Calculations on monoclinic BaZnSbTe4 in Pm with r2SCAN yield a calculated bandgap energy of 0.00 eV.
With r2SCAN, we obtain for hexagonal MgRu in P63/mmc (remark: the magnetic order is undecided) a net magnetic moment μ of 0.18 μB/atom.
Calculations on monoclinic Ta3N4 in P21/m (compare: mixture) with BEEF-vdW against the same mixture relaxed again yield a formation energy from competing phases (BEEF-vdW) of -6 meV atom⁻¹.
Calculations on the (201) surface of TiMo2Si in P42/mmc with r2SCAN yield a workfunction of 4.20 eV.
Calculations on Bi2InTe3 in I4/mmm with r²SCAN+rVV10 yield a theoretical density of 7.85 g/cm^3, a decomposition energy (negative if stable) of 185 meV atom⁻¹, a cohesive energy of the solid of 2.66 eV atom⁻¹ and a density of states at the Fermi energy of 0.40 per eV per atom.
With r2SCAN, we obtain for triclinic Cu2Zr2O5 in P-1 a net magnetic moment μ of 0.01 μB/atom.
With r²SCAN with spin-orbit coupling, we obtain for rhombohedral LiHgInSb2 in R3m a r2SCAN+SOC band gap of 0.00 eV.
Calculations on CdSiN2 in I-42d with r2SCAN yield a ΔHf of -0.72 eV atom⁻¹.
With r²SCAN+U, we obtain for monoclinic K4Fe12O19(OH)2 in C2/m a shear modulus μ of 43 GPa and a tensile modulus of 113 GPa.
With r²SCAN+U+rVV10, we obtain for rhombohedral NiRuCl6 in R3 a cell volume per atom of 22.2 Å3/atom.
With r²SCAN+U, with Tb³⁺ and U = 5 eV, we obtain for K5Ag6TbCu2F32 in P2 (U: 5, valence: 3) a top of the occupied 4f states (r2SCAN+U) of 0.1 eV and a r2SCAN+U energy of the lowest unoccupied 4f state of 6.2 eV.
With r2SCAN, we obtain for FeNi7 in Fm-3m a theoretical density of 9.07 g/cm^3, a decomposition energy (negative if stable) of 17 meV atom⁻¹, a cohesive energy of the solid of 4.71 eV atom⁻¹ and a density of states at the Fermi energy of 0.85 per eV per atom.
Calculations on La2Mg3N4 in P21/m (no spin) with r2SCAN yield a ΔHf of -1.09 eV atom⁻¹.
Calculations on tetragonal V5MoO12 in I41md with a test of r²SCAN+U's magnetic order (no splitting calculated) (remark: not an altermagnet) yield an average altermagnetic spin splitting (HSE06) of 0.000 eV.
With r2SCAN, we obtain for monoclinic NbMnAuSnSi in P21/m a maximum local magnetic moment of 3.18 μ_B and an energy gain of the FM state over the most stable alternative spin configuration of -28 meV per magnetic atom.
With the Wannier-Mott model (on r²SCAN's masses and permittivity), we obtain for triclinic CaHg3As6O18Br2 in P1 (remark: by the Wannier-Mott model) a calculated Eb of the optical-gap exciton of 0.41 eV.
Calculations on monoclinic RePdP2 in P21/c with r²SCAN+rVV10 yield a ΔHf of -0.44 eV atom⁻¹.
Calculations on orthorhombic Sr2TaP2 in Ibam (spin-unpolarized) with r2SCAN yield a theoretical density of 5.35 g/cm^3, a cohesive energy of the solid of 4.58 eV atom⁻¹ and a density of states at the Fermi energy of 0.616 per eV per atom.
Calculations on ScAs3Se6 in P-6 with r²SCAN+rVV10 yield a theoretical density of 4.15 g/cm^3, a decomposition energy (negative if stable) of 86 meV atom⁻¹ and a cohesive energy of the solid of 3.47 eV atom⁻¹.
Calculations on monoclinic Ni3Pd11Sb2 in C2/m (double counting: fixed, bands: r2scan, kelvin: 600) with r²SCAN+DMFT at 600 K with a fixed double counting, paramagnetic yield a charge gap of the paramagnetic DMFT solution of 0.0 eV.
Calculations on Mg2MnVO4 in I-4m2 with r²SCAN+U yield a maximum local magnetic moment of 4.16 μ_B, a Js of 0.00 T and an energy gain of the FM state over the most stable alternative spin configuration of -123 meV per magnetic atom.
With r2SCAN, we obtain for Mg3InN3 in Pnma a calculated direct band gap of 0.93 eV.
Calculations on trigonal silver selenite (Ag2SeO3) in P-3 with r²SCAN+rVV10 yield a ΔHf of -0.54 eV atom⁻¹. As measured, Ag2SeO3 (P21/c) has a formation enthalpy of -363.44 kJ/mol (298.15 K, solution calorimetry).
Calculations on orthorhombic Mn2GeSe5 in C2221 with r²SCAN+rVV10 yield a calculated bandgap energy of 1.06 eV.